crystal	case	theory	result
polar orthorhombic (Pca21) Hf0.5Zr0.5O2 with Ta on 6.25% of the cation sites and N on 3.12% of the anion sites	σ = 0, single SQS configuration, Hf15Zr15Ta2O62N2	r2SCAN+rVV10	mean Born effective charge of Ta 6.07 e; mean Born effective charge of Hf 5.27 e; mean Born effective charge of Zr 5.34 e; mean Born effective charge of O -2.66 e; mean Born effective charge of N -3.23 e
monoclinic (P21/c) ZrO2 with Ta on 12.5% of cation sites and N on 6.25% of anion sites	σ = 0, single SQS configuration, Zr28Ta4O60N4	r2SCAN+rVV10	mean Born effective charge of Ta 6.14 e; mean Born effective charge of Zr 5.34 e; mean Born effective charge of O -2.69 e; mean Born effective charge of N -3.24 e
polar orthorhombic (Pca21) HfO2 with Ta on 6.25% of the cation sites and N on 3.12% of the anion sites	stress-free, one quasi-random Hf30Ta2O62N2 cell	r2SCAN+rVV10	mean Born effective charge of Ta 6.10 e; mean Born effective charge of Hf 5.22 e; mean Born effective charge of O -2.62 e; mean Born effective charge of N -3.21 e
polar orthorhombic (Pca21) ZrO2 with Ta on 3.12% of the cation sites and N on 1.56% of the anion sites	σ = 0, single SQS configuration, Zr31TaO63N	r2SCAN+rVV10	mean Born effective charge of Ta 6.18 e; mean Born effective charge of Zr 5.38 e; mean Born effective charge of O -2.70 e; mean Born effective charge of N -3.29 e